DFT results

crystal & symmetry & system & method & remark & result \\
\hline
Mg6O4SeS & #164 & Bi incorporated on the S sublattice, substitution level 1/4 & DFT-PBEsol & - & density of states within about 0.4 eV of the Fermi energy 0.087 states/eV per atom \\
CoNiSi4 & P4/mmm & Ru substituting for Co, 1 in 4 & DFT-PBEsol & - & density of states within about 0.4 eV of the Fermi energy 0.237 states/eV per atom \\
ordered Sn0.25Ge0.625Si0.125 & #160 & neutral Si-on-Ge antisite (site 2 of 5), cell size N_atoms = 32 & DFT-r2SCAN & - & density of states within about 0.4 eV of the Fermi energy 0.056 states/eV per atom \\
CaCo4O8 (calcium cobalt oxide) & #166 & P incorporated on the O sublattice (site 2 of 2), substitution level 1/16 & DFT-PBE & - & density of states within about 0.4 eV of the Fermi energy 0.586 states/eV per atom; spin polarization around the Fermi energy -26.42 %; total magnetization of the cell 2.43 Bohr magnetons; highest spin magnetic moment among all atomic sites 0.374 Bohr magnetons \\
TaSiC2 & #186 & neutral C monovacancy (next to 1 Si and 3 Ta), cell size N_atoms = 32 & DFT (LDA) & - & density of states within about 0.4 eV of the Fermi energy 0.350 states/eV per atom \\
Hf6ZrMoN4 (hafnium zirconium molybdenum nitride) & #44 & - & WC & - & density of states within about 0.4 eV of the Fermi energy 0.480 states/eV per atom \\
Ti5Nb intermetallic & #191 & neutral Nb-on-Ti antisite (11-fold site), cell size N_atoms = 36 & DFT-PBE & - & density of states within about 0.4 eV of the Fermi energy 1.329 states/eV per atom \\
VNbO4 & P-421m & - & DFT-PBEsol & - & density of states within about 0.4 eV of the Fermi energy 0.380 states/eV per atom; spin polarization around the Fermi energy 74.91 %; highest spin magnetic moment among all atomic sites 1.613 Bohr magnetons \\
HfMoSi (hafnium molybdenum silicide) & #62 & Al incorporated on the Si sublattice, doped with 25% aluminum & DFT-PBEsol & - & density of states within about 0.4 eV of the Fermi energy 0.361 states/eV per atom \\
HfZrTi2N4 & P2/m & Na substituting for Hf, 1 in 4 & DFT-PBE & - & density of states within about 0.4 eV of the Fermi energy 0.368 states/eV per atom \\
HfZrCrN3 (hafnium zirconium chromium nitride) & #156 & neutral N monovacancy (next to 3 Cr and 3 Hf), cell size N_atoms = 36 & DFT-r2SCAN & - & density of states within about 0.4 eV of the Fermi energy 0.284 states/eV per atom; spin polarization around the Fermi energy -7.49 %; total magnetization of the cell 0.759 Bohr magnetons; highest spin magnetic moment among all atomic sites 2.133 Bohr magnetons \\
W2Ta4CN5 & #6 & S incorporated on the N sublattice (site 5 of 5), substitution level 1/10 & DFT-r2SCAN & - & density of states within about 0.4 eV of the Fermi energy 0.306 states/eV per atom \\
TaWMo3P5 (tantalum tungsten molybdenum phosphide) & #156 & B incorporated on the P sublattice (site 4 of 5), substitution level 1/20 & DFT (LDA) & - & density of states within about 0.4 eV of the Fermi energy 0.377 states/eV per atom \\
Co3Si (cobalt silicide) & #194 & - & DFT (LDA) & - & density of states within about 0.4 eV of the Fermi energy 1.348 states/eV per atom \\
Ca3Ga8 intermetallic & #71 & Zn incorporated on the Ga sublattice (site 2 of 4), doped with 12.5% zinc & DFT-PBEsol & doubtful: it relaxed to a cell whose proportions differ from the given one's by over 8% & density of states within about 0.4 eV of the Fermi energy 0.333 states/eV per atom \\
TaSiCSn & #25 & Al incorporated on the Ta sublattice, doped with 12.5% aluminum & optB86b-vdW & - & density of states within about 0.4 eV of the Fermi energy 0.452 states/eV per atom \\
Ge7C & #12 & - & DFT-PBE & - & density of states within about 0.4 eV of the Fermi energy 0.116 states/eV per atom \\
PtTl2 & I4/mcm & neutral H interstitial, 24-atom cell & DFT-r2SCAN & - & density of states within about 0.4 eV of the Fermi energy 0.398 states/eV per atom \\
ordered NbAs0.5P0.5 & #44 & neutral Cu at an interstitial site, cell size N_atoms = 36 & DFT (LDA) & doubtful: the average over energy may be far from the value at the Fermi level itself, and can even change the other way & density of states within about 0.4 eV of the Fermi energy 0.290 states/eV per atom \\
GeSb2Te4 & #166 & Si incorporated on the Sb sublattice, substitution level 1/8 & DFT-PBEsol & - & density of states within about 0.4 eV of the Fermi energy 0.413 states/eV per atom \\
TaSi5Ge6 & #115 & neutral Si-on-Ge antisite (site 1 of 3), cell size N_atoms = 24 & GFN1-xTB (tight binding) & - & density of states within about 0.4 eV of the Fermi energy 0.517 states/eV per atom \\
CaCu5 intermetallic & #191 & Ta incorporated on the Ca sublattice, doped with 25% tantalum & DFT-PBEsol & - & density of states within about 0.4 eV of the Fermi energy 0.510 states/eV per atom \\
ordered W0.375Mo0.625N & #187 & S incorporated on the N sublattice (site 4 of 4), doped with 12.5% sulfur & DFT (LDA) & - & density of states within about 0.4 eV of the Fermi energy 0.491 states/eV per atom \\
rock-salt HfC & Fm-3m & Zr substituting for Hf, 1 in 16 & DFT-PBE & doubtful & density of states within about 0.4 eV of the Fermi energy 0.138 states/eV per atom \\